{"compound": "bare W(110) surface", "system": "band of the bend of CH bonded to two C and W (the 5th highest in wavenumber of 7 such; one mode per cell) at the reacting site after the step aniline → NHPh* + H* (aniline dissociates at a bond to H), in-plane cell area of 1.1 nm²", "method": "PBEsol", "remark": "such values missed their lab check in r2SCAN+rVV10; the product may have lower forms", "band position (harmonic approximation) [cm⁻¹]": 785}
{"compound": "β-Ga2O3", "space_group": "C2/m", "system": "Ca on Ga's site next to a vacancy of Ga, on the Ga site with 4 O neighbours at a mean 1.84 Å and the Ga site with 4 O neighbours at a mean 1.84 Å, net spin 4 μB at charge +2 and 3 μB at charge +1, in a metastable form at charge +1", "method": "DD-r²SCAN", "remark": "it has rearranged away from the named sites; one charge is never the lowest (negative U); the same atoms are lower as another defect; the spin is unsure; such values missed their lab check", "E_rel (q = +2, from the q = +1 geometry) [eV]": 1.37, "Huang-Rhys parameter for charge state +2, from the relaxed geometry of charge state +1": 34, "accepting-mode phonon energy ħΩ for charge state +2, along the +2/+1 configuration coordinate [meV]": 35, "E_rel (q = +1, from the q = +2 geometry) [eV]": 1.44, "Huang-Rhys parameter for charge state +1, from the relaxed geometry of charge state +2": 33, "accepting-mode phonon energy ħΩ for charge state +1, along the +2/+1 configuration coordinate [meV]": 39}
{"compound": "a-In-Zn-O (cation ratio In:Zn = 5:1)", "system": "O atom (bonded to 3 In; to 3 In and 1 Zn without the defect; 1.59 Å from the defect) at interstitial H (charge +1; as a hydroxyl; nearest metals In at 2.6 Å, In at 2.6 Å, In at 2.6 Å, In at 2.8 Å and Zn at 2.8 Å)", "method": "LAK on r²SCAN geometries", "remark": "such values missed their lab check; a learned potential made the glass; includes a lasting rearrangement of the glass", "oxygen-17 quadrupolar coupling C_Q [MHz]": -2.42}
{"compound": "a-Ga-Zn-O (cation ratio Ga:Zn = 1:2)", "system": "Ga atom (neighbours O at 1.81, 1.85, 1.86 and 1.91 Å; nearest metal Zn at 2.77 Å; 4.57 Å from the defect) at an O vacancy holding one H (charge 0; as H on metal; the missing O was bonded to 2 Ga and 1 Zn; nearest metals Ga at 1.7 Å, Ga at 2.0 Å, Zn at 2.1 Å, Zn at 2.5 Å and Zn at 3.4 Å)", "method": "HSE06 on r²SCAN geometries", "remark": "a learned potential made the glass; this form is never the stable one in HSE06", "s-like net spin within the atom's PAW radius [electrons]": 0.002, "atomic p spin population (PAW sphere) [electrons]": 0.002, "d-projected spin population within the atomic PAW sphere [electrons]": 0.001}